Calculated properties

compound  symmetry  system  functional  remark  result
iridium (Ir)  Fm-3m  freestanding (111) thin film (t = 2.22 nm), d = 10 ML, current parallel to [10-1], T = 300 K  r2SCAN  not checked against measurements  ballistic conductance per width (Fermi level shifted by -0.2 eV) 50.2 G₀/nm; ballistic conductance per width (Fermi level shifted by -0.1 eV) 50.0 G₀/nm; ballistic conductance per width (Fermi level shifted by +0.1 eV) 51.0 G₀/nm; ballistic conductance per width (Fermi level shifted by +0.2 eV) 48.6 G₀/nm
rhodium aluminide (RhAl)  Pm-3m  freestanding (100) thin film (t = 1.04 nm), 7 atomic layers, Al-terminated on both sides, T = 300 K, transport along [011]  RPBE on rescaled r2SCAN geometries  not checked against measurements; the relaxation wasn't fully converged; functionals differ widely on its moments  ballistic conductance per width (Fermi level shifted by -0.2 eV) 6.59 G₀/nm; ballistic conductance per width (Fermi level shifted by -0.1 eV) 8.10 G₀/nm; ballistic conductance per width (Fermi level shifted by +0.1 eV) 11.5 G₀/nm; ballistic conductance per width (Fermi level shifted by +0.2 eV) 12.8 G₀/nm
molybdenum (Mo)  Im-3m  freestanding (110) thin film (t = 2.23 nm), d = 10 ML, current parallel to [001], T = 300 K  r2SCAN  not checked against measurements  ballistic conductance per width (Fermi level shifted by -0.2 eV) 36.4 G₀/nm; ballistic conductance per width (Fermi level shifted by -0.1 eV) 36.3 G₀/nm; ballistic conductance per width (Fermi level shifted by +0.1 eV) 38.2 G₀/nm; ballistic conductance per width (Fermi level shifted by +0.2 eV) 40.7 G₀/nm
copper (Cu)  Fm-3m  freestanding (100) thin film (t = 1.07 nm), slab of 6 atomic layers, ordered H adlayer (7.8 atoms/nm²) on the top surface, 300 K, transport along [001]  PBEsol on rescaled r2SCAN geometries  not checked against measurements  ballistic conductance per width (Fermi level shifted by -0.2 eV) 9.02 G₀/nm; ballistic conductance per width (Fermi level shifted by -0.1 eV) 9.08 G₀/nm; ballistic conductance per width (Fermi level shifted by +0.1 eV) 10.9 G₀/nm; ballistic conductance per width (Fermi level shifted by +0.2 eV) 10.8 G₀/nm
molybdenum phosphide (MoP)  P-6m2  freestanding (0001) thin film (t = 1.75 nm), 11 atomic layers, Mo-terminated on both sides, T = 300 K, transport along [1-100]  PBEsol on rescaled r2SCAN geometries  not checked against measurements  ballistic conductance per width (Fermi level shifted by -0.2 eV) 15.5 G₀/nm; ballistic conductance per width (Fermi level shifted by -0.1 eV) 14.4 G₀/nm; ballistic conductance per width (Fermi level shifted by +0.1 eV) 13.0 G₀/nm; ballistic conductance per width (Fermi level shifted by +0.2 eV) 13.2 G₀/nm
molybdenum disilicide (MoSi2)  I4/mmm  freestanding (001) thin film (t = 1.17 nm), 9 atomic layers, Si termination top and bottom, bulk-truncated d12(Si–Mo) = 1.29 Å, ordered Cl adatoms (9.7 nm⁻²) on the top face only, 300 K, I ∥ [010]  PBEsol on rescaled r2SCAN geometries  not checked against measurements; the adsorbed atoms are so close that they probably repel and overlap  ballistic conductance per width (Fermi level shifted by -0.2 eV) 6.17 G₀/nm; ballistic conductance per width (Fermi level shifted by -0.1 eV) 5.53 G₀/nm; ballistic conductance per width (Fermi level shifted by +0.1 eV) 6.01 G₀/nm; ballistic conductance per width (Fermi level shifted by +0.2 eV) 6.18 G₀/nm
dimolybdenum nitride (Mo2N)  I4_1/amd  freestanding (101) thin film (t = 0.37 nm), 6 atomic layers, Mo termination top and bottom, bulk-truncated d12 = 0.94 Å to the mixed Mo/N layer, 300 K, I ∥ [010]  PBEsol on rescaled r2SCAN geometries  not checked against measurements  ballistic conductance per width 3.13 G₀/nm; ballistic conductance per cross-sectional area 0.651 ×10¹⁵ S/m²; ratio to the bulk's ballistic conductance per area 0.683; ratio to the bulk's conductivity (at the same constant relaxation time) 0.357; share of the ballistic conductance in the majority spin channel 43 %
NiAl  Pm-3m  free-standing 1.42 nm thick (110) film, 7 atomic layers, 300 K, current along [001]  RPBE on rescaled r2SCAN geometries  not checked against measurements  ballistic conductance per width 17.5 G₀/nm; ballistic conductance per cross-sectional area 0.942 ×10¹⁵ S/m²; ratio to the bulk's ballistic conductance per area 0.976; ratio to the bulk's conductivity (at the same constant relaxation time) 0.779
cobalt disilicide (CoSi2)  Fm-3m  freestanding (111) thin film (t = 1.84 nm), 18 atomic layers, Si termination top and bottom, bulk-truncated d12(Si–Co) = 0.77 Å, ordered O adatoms (8.2 nm⁻²) on the top face only, 300 K, I ∥ [10-1]  r2SCAN  not checked against measurements  ballistic conductance per width (Fermi level shifted by -0.2 eV) 17.8 G₀/nm; ballistic conductance per width (Fermi level shifted by -0.1 eV) 17.0 G₀/nm; ballistic conductance per width (Fermi level shifted by +0.1 eV) 16.6 G₀/nm; ballistic conductance per width (Fermi level shifted by +0.2 eV) 15.3 G₀/nm
titanium nitride (TiN)  Fm-3m  freestanding (100) thin film (t = 1.91 nm), d = 9 ML, current parallel to [001], T = 300 K  r2SCAN  not checked against measurements  ballistic conductance per width 27.1 G₀/nm; ballistic conductance per cross-sectional area 1.10 ×10¹⁵ S/m²; ratio to the bulk's ballistic conductance per area 0.979; ratio to the bulk's conductivity (at the same constant relaxation time) 0.930
niobium (Nb)  Im-3m  freestanding (110) thin film (t = 2.35 nm), d = 10 ML, current parallel to [1-1-1], T = 300 K  PBEsol on rescaled r2SCAN geometries  not checked against measurements  ballistic conductance per width (Fermi level shifted by -0.2 eV) 48.4 G₀/nm; ballistic conductance per width (Fermi level shifted by -0.1 eV) 46.3 G₀/nm; ballistic conductance per width (Fermi level shifted by +0.1 eV) 42.6 G₀/nm; ballistic conductance per width (Fermi level shifted by +0.2 eV) 39.8 G₀/nm
Au  Fm-3m  free-standing 0.41 nm thick (100) film, 2 atomic layers, 300 K, current along [011]  PBEsol on rescaled r2SCAN geometries  not checked against measurements  ballistic conductance per width 5.36 G₀/nm; ballistic conductance per cross-sectional area 1.02 ×10¹⁵ S/m²; ratio to the bulk's ballistic conductance per area 1.11; ratio to the bulk's conductivity (at the same constant relaxation time) 1.14